DFT results

crystal & system & functional & computed Eg (direct) [eV] \\
\hline
calcite-type indium orthoborate & +2% axial strain in the [1-100] direction & HSE06@PBE & 5.000 \\